compound  case  theory  remark  result
Cu(110) surface carrying 11.2 adsorbed sulfur atoms per nm², with no termination before adsorption  reaction 1/2 S2(g) → S(surface), 0.72 nm² cell  RPBE//r2SCAN+rVV10  r2SCAN+rVV10 missed its lab check; a rebuilt layer, which a real surface needn't reach  ΔE_r averaged over coverage from 0 to this value -1.24 eV; incremental reaction energy, averaged from 8.4 per nm² up to this coverage -0.41 eV
missing oxygen atom in amorphous In-Ga-Zn oxide with In, Ga and Zn in the atomic ratio 3:1:1  168-atom sample no. 1  DD-PBE0  a learned potential made the glass; not checked against measurements  (+2/0) charge transition level below the conduction band minimum, between the most stable site of each charge state -0.11 eV
amorphous multicomponent oxide with In, Ga and Zn cations in a mole ratio of 4:1:1  O atom (bonded to 3 In and 1 Zn; 3.86 Å from the defect) at interstitial H (charge -1; as H on metal; nearest metals In at 1.8 Å, In at 2.1 Å, Zn at 2.2 Å, Zn at 2.8 Å and Ga at 3.0 Å)  r2SCAN  such values missed their lab check; a learned potential made the glass; the structure isn't a minimum in HSE06; usually not the lowest form at this charge  nuclear quadrupole coupling constant C_Q of ¹⁷O -2.03 MHz; electric-field-gradient (EFG) asymmetry η 0.32
wurtzite Al0.75Sc0.25N with Ca on 2.08% of the cation sites and Si on 2.08% of the cation sites  stress-free, one quasi-random Al34Sc12SiCaN48 cell  r2SCAN+rVV10  -  effective coordination number (ECN) of Si 4.0; average first-shell bond length of Si 1.788 Å; effective coordination number (ECN) of N 3.7; average first-shell bond length of N 1.928 Å